We ran r2SCAN+rVV10 on Ba2Ni2Ga [P-3m1] and found that its formation energy is -0.2 eV atom⁻¹.
We ran DFT-HSE06 on the magnesium mercury cadmium selenide Mg2HgCdSe4 [I-42m] and found that its formation energy is -1.0 eV atom⁻¹.
We ran r2SCAN+U on the thulium manganese oxide TmMnO3 [Pnma] and found that its formation energy is -3.1 eV atom⁻¹.
When the Cu-Au-Ga compound Cu15Au4Ga [P4/mmm] is calculated with DFT-r2SCAN, the formation energy is 0.0 eV atom⁻¹.